Simulation summary

Crystal	System	Theory	Remark	Quadrupole coupling C_Q of ⁷¹Ga [MHz]
low-density non-crystalline InGaZnO4 (mass density 5.53 g/cm³)	Ga atom (bonded to 4 O; 3.76 Å from the defect) at an O vacancy holding one H (charge +1; as H on metal; the missing O was bonded to 2 In and 1 Zn; nearest metals In at 2.1 Å, In at 2.1 Å, Zn at 2.7 Å, Zn at 3.6 Å and Zn at 3.6 Å)	LAK on r2SCAN geometries	such values missed their lab check; a learned potential made the glass	19.3